| Compound | Symmetry | Case | Theory | Result |
|---|---|---|---|---|
| ScOsB2(100) surface | Pnma | - | DFT-r2SCAN | specific surface energy 2.7 J m-2 |
| 1T-PtS2 | - | - | r²SCAN+rVV10 | calculated min. direct gap 1.02 eV |
| D023 HfAl3 | - | - | DFT-r2SCAN | majority-minus-minority spin polarisation of the current 0.00 %; lowest intraband plasma frequency over all polarization directions 3.67 eV; free-carrier plasma frequency along the direction where it is highest 5.08 eV; resistivity–MFP product 17.8 10⁻¹⁶ Ω m²; ρ × λ (best axis) 15.0 10⁻¹⁶ Ω m²; ρλ along the worst axis 28.9 10⁻¹⁶ Ω m² |
| Zr2CuGeSi3 | Cmcm | - | r²SCAN, from the optical spectrum | plasma frequency ωp of the free electrons 3.32 eV |
| CsScW2O8 | P-3m1 | - | DFT-r2SCAN | average volume per atom 20 A^3/atom |
| La2IrCu3 | R-3m | - | DFT-r2SCAN | total magnetic moment per atom 0.0 μB/atom |
| Sr2Ge3 | Cmcm | - | DFT-r2SCAN | formation energy from the elements -0.6 eV/atom |
| LiGaPo2 | I-42d | - | r²SCAN+rVV10 | highest principal lattice thermal conductivity (LTC) at 300 K from an r2SCAN phonon BTE calculation 2.10 W/mK |
| Ag2BeSnTe4 | I-4 | carriers: holes, per-atom: 0.1 | DFT-r2SCAN | r2SCAN-calculated critical temperature for superconductivity at a hole doping level of 0.1 per atom 1.4 K; superconducting critical temperature Tc at a hole doping of 0.1 per atom (anisotropic theory, r2SCAN) 1.6 K; r2SCAN λep at a hole doping of 0.1 h⁺/atom 0.56; Allen–Dynes log-average phonon frequency (0.1 holes/atom, r2SCAN) 7.9 meV |
| PtIrTe3 | R-3m | - | r²SCAN+rVV10, harmonic | ω_min at cell-doubling q-points (r2SCAN, negative if imaginary) 14 1/cm; r2SCAN wavenumber of the highest optical mode at Γ excluding the non-analytical term 178 1/cm; lowest zone-centre optical mode frequency calculated with r2SCAN (negative if imaginary) 24 1/cm; r²SCAN mean phonon frequency 125 1/cm; E_ZPE (r2SCAN) 23.3 meV atom⁻¹; upper bound over lower bound of the lowest forbidden phonon frequency range (DFT-r2SCAN, 1 if there is none) 1.06 |
| Sr2MgGe2O7 melilite | - | - | r²SCAN with the gap of HSE06, with independent particles | max. principal optical refractive index extrapolated to zero photon energy 1.71; single-oscillator energy E0 11.2 eV |
| ordered CuIn0.5Ga0.5Se0.5S1.5 | P1 | - | strained cells' levels (r²SCAN, without spin-orbit coupling) | DP constant for holes 1.7 eV |
| Ti3Ga3C | Fd-3m | - | DFT-r2SCAN | G 88 GPa; modulus of elasticity in tension 219 GPa |
| Y4IrTe(102) surface | Pnma | - | DFT-r2SCAN | specific surface energy 0.8 J m-2 |
| Bi3InSe6 | R3m | - | AMSET without the carriers' screening of phonons (r²SCAN's bands fitted to HSE06's, with spin-orbit coupling) | AMSET-calculated electron mobility μe at 600 K 95 cm² V⁻¹ s⁻¹; AMSET-calculated power factor (PF) at 600 K, maximised over electron concentration 3.2 μW/(cm K²); S (AMSET, ne = 10¹⁹ cm⁻³, T = 600 K) -144 uV/K; ZT at optimal n-type doping (T = 600 K, assumed κL) 0.15; AMSET electron mobility along the second-best axis at 600 K 124 cm² V⁻¹ s⁻¹; electron POP scattering rate at 600 K (undoped crystal) 98.2 per ps |
| Mg2GaPN4 | Pc | - | r²SCAN+rVV10 | average volume per atom 11 A^3/atom |
| In2Sb2Se5 | P-3m1 | - | r²SCAN+rVV10 | total magnetic moment per atom 0.0 μB/atom |
| SrLa4Al4TiO15 | Pmma | - | MPB, on r²SCAN with the gap of HSE06 | short-wavelength limit of anomalous group-velocity dispersion in a waveguide 590 nm |
| Cs3SCl | Pnma | - | DFT-r2SCAN | G 5 GPa; modulus of elasticity in tension 13 GPa |
| Cu2CdSiSeS3(111) surface | Cm | - | r²SCAN+rVV10 | specific surface energy 0.7 J m-2 |
| ordered MoSe0.5S1.5 | P21/m | - | r²SCAN+rVV10 | total magnetic moment per atom 0.0 μB/atom |
| Al2SiSe | I-42d | - | perturbation theory (r²SCAN) | electronic dielectric constant supplied to AMSET 8.9 |
| CaZrAs2 | I41/amd | spin-orbit: if heavy | linear response in r²SCAN | λ 0.22 |
| In2TeO6 | P321 | - | DFT-HSE06 | calculated min. direct gap 3.09 eV |
| LiMgAlMo3O12(100) surface | P-1 | - | DFT-r2SCAN | specific surface energy 0.3 J m-2 |
| HgBeS2 | I-42d | - | a fit to the RPA's screening (on r²SCAN's bands) | inverse screening radius 1.29 Å⁻¹ |
| CuCd2AlSe4 | I-4 | - | DFT-r2SCAN | formation energy from the elements -0.8 eV/atom |
| columbite-type CdTa2O6 | - | - | G₀W₀@r²SCAN | calculated Eg,dir − Eg (G0W0, no excitonic effects) 0.00 eV |
| Ba5OS4 | R-3m | - | DFT-HSE06 | calculated min. direct gap 3.19 eV |
| Zn2SnS4 | I-4 | - | r²SCANh | total magnetic moment per atom 0.0 μB/atom |
| BiNbO4 | Pnna | - | DFT-r2SCAN | bulk modulus 88 GPa |
| KTa3O8 | P21/c | - | DFT-r2SCAN | highest principal lattice thermal conductivity (LTC) at 300 K from an r2SCAN phonon BTE calculation 3.16 W/mK |